Al(dmap)I2 adsorbed on Al-terminated θ-CuAl2(001), dmap: 1-dimethylamino-2-propoxide by rev-vdW-DF2 (remark: some starts fell apart, so it may be short-lived) → shortest bond from adsorbate Al to surface Al 2.67 Å, shortest O–Al bond length between adsorbate and surface 1.89 Å, shortest I–Al bond length between adsorbate and surface 2.75 Å, maximum C-C bond length within the adsorbate 1.53 Å, aluminum–oxygen bond length in the adsorbate 1.90 Å, carbon–oxygen bond length in the adsorbate 1.45 Å